Computed values

Task: estimate the DFT-r2SCAN result for NaRhAs in P213.
Answer: volumetric mass density 5.09 g/cm³, energy of cohesion 3.49 eV/atom and density of states at the Fermi energy 0.64 per eV per atom

Task: estimate the r²SCAN+rVV10 result for Sr2SnTe3 in I4/mmm.
Answer: volumetric mass density 5.28 g/cm³ and energy of cohesion 3.90 eV/atom